Calculated properties

P2Se7 (space group P-1) | r2SCAN+rVV10 | bulk modulus 14 GPa
Nb14WIn (space group P4/mmm) | r2SCAN meta-GGA | bulk modulus 176 GPa
trigonal ordered MgIn₁.₇₅Al₀.₂₅ (space group P-3m1) | r2SCAN meta-GGA | bulk modulus 46 GPa
monoclinic KVP₂S₇ (space group C2) | r2SCAN meta-GGA | bulk modulus 20 GPa
tetragonal terbium manganese silicide (TbMnSi) (space group P4/nmm) | r2SCAN meta-GGA | bulk modulus 86 GPa
triclinic C₁₃H₁₃ClN₄O (space group P-1) | r2SCAN+rVV10 | bulk modulus 13 GPa
monoclinic Ga₂SeS₂ (space group Cc) | r2SCAN meta-GGA | bulk modulus 35 GPa
ThRu2B2 (space group Fddd) | r2SCAN meta-GGA | bulk modulus 203 GPa
monoclinic scandium zirconium oxide (Sc₄ZrO) (space group C2/c) | r2SCAN meta-GGA | bulk modulus 84 GPa
K2NiF4 (space group I4/mmm) | r2SCAN+U | bulk modulus 55 GPa [observed: bulk modulus = 56.3 GPa (powder, 300 K, Murnaghan fit, X-ray diffraction)]
monoclinic La-Co-Ga compound La₃Co₄Ga₂ (space group C2/m) | r2SCAN meta-GGA | bulk modulus 74 GPa
YRhCu (space group Cmcm) | r2SCAN meta-GGA | bulk modulus 120 GPa